First-principles data

According to PET-OMat-S+D3(BJ) (machine-learned potential), Y4Sb2S3 (space group P-43m) has a formation energy of -1.04 eV/atom.
At the LDA level, Pb2HfTiO6 (space group P4mm) (remark: doubtful: it includes the strain energy of another functional's geometry) shows a formation energy of -2.76 eV/atom.
According to PW91, CoNi2AgAl4 (space group P4/mmm) (remark: doubtful: it includes the strain energy of another functional's geometry) has a formation energy of -0.41 eV/atom.
At the vdW-DF level, Hf2ZrGe2O10 (space group R3m) (remark: doubtful: it includes the strain energy of another functional's geometry) shows a formation energy of -2.47 eV/atom.